First-principles data

compound & symmetry & experimental value & theory & refractive index n & Δn \\
\hline
NaSnN & P6₃mc & - & r2SCAN, of the electrons alone, at long wavelengths & 2.727 & 0.622 \\
BaScO2F & P4/mmm & - & r2SCAN, of the electrons alone, at long wavelengths & 1.966 & 0.117 \\
Sc₂Cr₃O₁₂ & R3̄ & - & r2SCAN, of the electrons alone, at long wavelengths & 1.859 & 0.060 \\
La₂O₂(SO₄) & C2/c & - & r2SCAN, of the electrons alone, at long wavelengths & 1.891 & 0.073 \\
ScCl3 & Immm & - & r2SCAN, of the electrons alone, at long wavelengths & 1.837 & 0.220 \\
KNaTi₂O₅ & Cm & - & r2SCAN, of the electrons alone & 1.844 & 0.172 \\
LiAlF₄ & C2/m & - & r2SCAN, of the electrons alone, at long wavelengths & 1.255 & 0.016 \\
alpha-ZnP₂O₆ & C2/c & ZnP2O6 (amorphous): refractive index 1.526 (at 546.1 nm) & r2SCAN, of the electrons alone, at long wavelengths & 1.663 & 0.018 \\
Ba₃Ga₃SbSi₂O₁₄ & P321 & - & r2SCAN, of the electrons alone, at long wavelengths & 1.791 & 0.018 \\
rhombohedral BaTiO₃ & - & BaTiO3 (P4mm): refractive index 2.4 (average index), size of the birefringence 0.07 (single crystal) & PBEsol, of the electrons alone, at long wavelengths & 2.451 & 0.091 \\
Ba2LuCuO4 & P4/mmm & - & r2SCAN, of the electrons alone, at long wavelengths & 2.063 & 0.008 \\
Ca₃Sc₂Ti₃O₁₂ & P1 & - & r2SCAN, of the electrons alone, at long wavelengths & 2.256 & 0.065 \\